## Mg$_2$Cd$_3$Te$_5$ (100) surface in #44, 9.2 Å film
DFT (r2SCAN) results
E$_{surf}$: 0.31 J/m2

## Zr2WMoS8 in Pmm2, neutral S vacancy (next to 1 W and 2 Zr), 24-atom cell, from the pure elements
DFT (LDA) results
remark: doubtful: it includes the strain energy of another functional's geometry
E$_f$: 2.68 eV

## Cs$_2$AuH$_5$ (100) surface in #107, 9.3 Å film
DFT (PBEsol) results
E$_{surf}$: 0.15 J/m2

## Sc2HfPd3Ge3 in Amm2
DFT (r2SCAN) results
formation energy: -0.94 eV atom⁻¹

## Fe7Co in Fmmm, (110) surface, 4.0 Å film
DFT (r2SCAN) results
E$_{surf}$: 2.41 J/m2

## Bi$_2$Se$_2$Te, S substitutional on Se (3-fold site) in a sheet, 25% S
DFT (r2SCAN) results
remark: doubtful
conduction band minimum below the vacuum level: 4.42 eV

## LuFe$_4$Ge$_2$, (100)-cut slab, about 10 Å thick, with Pb for the outermost Ge
hybrid DFT (HSE06) results
density of states N(E) averaged over approximately E$_F$ ± 0.2 eV: 0.442 states/eV per atom
spin polarization P close to the Fermi level: -13.75 %
highest spin moment of any atom: 3.038 μB

## V$_2$Sn (100) surface in #139, 8.1 Å film
DFT (LDA) results
density of states N(E) averaged over approximately E$_F$ ± 0.2 eV: 0.914 states/eV per atom

## Pt$_5$GaP in #123, Ag substitutional on Ga, 1 in 4
r2SCAN+SOC results
density of states N(E) averaged over approximately E$_F$ ± 0.4 eV: 0.333 states/eV per atom

## Mg3CdS4 in P-43m, Tl substituting for Cd, 1 in 8
r2SCAN+D3(BJ)-ATM results
computed largest gap near E$_F$: 1.794 eV
computed energy gap between occupied and unoccupied states: 0.288 eV

## Sc$_4$TeSe$_3$ in #47, neutral O interstitial, 32-atom cell, from the pure elements
r2SCAN+rVV10 results
E$_f$: -4.31 eV

## NaFeGe2O6 in C2/c, (001) surface, 5.3 Å film
DFT (r2SCAN) results
remark: not the ground state
average distance from each atom to its closest neighbor: 1.788 angstrom
z$_{max}$ − z$_{min}$ of the slab's atomic positions: 5.251 angstrom
minimum atomic pair distance r$_{min}$: 1.665 angstrom

## In$_2$SiO$_5$ in #2, neutral vacancy on the Si sublattice (site 1 of 2), 32-atom cell
DFT (PBEsol) results
remark: doubtful
computed largest gap near E$_F$: 1.408 eV

## Ti$_2$CrIr in #123, Pt substitutional on Ir, 1 in 8
SevenNet-l3i5 (machine-learned potential) results
substitutional energy: 0.24 eV

## TlCdBr3 in Pnma, (001) surface, 7.6 Å film
HISS results
ionization energy: 7.37 eV

## CaSO$_4$ in #88, neutral O interstitial, 24-atom cell, from the pure elements
hybrid DFT (HSE06) results
remark: doubtful: it includes the strain energy of another functional's geometry
E$_f$: 2.75 eV

## Ru$_3$Pd$_2$Ni$_3$Ge$_8$ in #6, neutral Ge-on-Ni antisite defect (site 2 of 3), 32-atom cell
r2SCAN+rVV10 results
density of states N(E) averaged over approximately E$_F$ ± 0.4 eV: 0.352 states/eV per atom

## Pt3Cu4 in C2/m, (001) surface, 12.2 Å film
DFT (PBEsol) results
E$_{surf}$: 2.23 J/m2

## Ti$_8$Ge$_4$AlSnPb$_2$ in #12
hybrid DFT (HSE06) results
formation energy: -0.24 eV atom⁻¹

## Zn$_2$GeSiN$_4$ in #6, neutral vacancy on the Zn sublattice (3-fold site), 32-atom cell, from the pure elements
DFT (r2SCAN) results
E$_f$: 4.46 eV

## Ti3In in Pmmn, (100) surface, 11.8 Å film
optB86b-vdW results
E$_{vac}$ − E$_F$: 4.41 eV

## Ti$_5$Pt$_4$NiGe$_5$ in #8, neutral O interstitial, 45-atom cell, from the pure elements
DFT (PBEsol) results
E$_f$: -0.57 eV

## WSnS$_4$ in #8, two-dimensional crystal, 2 layers
r2SCAN+rVV10 results
density of states N(E) averaged over approximately E$_F$ ± 0.2 eV: 0.260 states/eV per atom

## LaPdTl in #157, neutral N interstitial, 27-atom cell
rev-vdW-DF2 results
density of states N(E) averaged over approximately E$_F$ ± 0.4 eV: 0.634 states/eV per atom